{"compound": "chalcopyrite CuGaS2", "space_group": "I-42d", "method": "r²SCAN0", "remark": "the highest polar mode's", "zone-centre transverse optical phonon frequency [cm^-1]": 377}
{"compound": "beta-PbF2", "measured": "zone-centre TO phonon 102 cm⁻¹ (fluorite, 298 K)", "method": "revPBE+D3", "zone-centre transverse optical phonon frequency [cm^-1]": 98.6}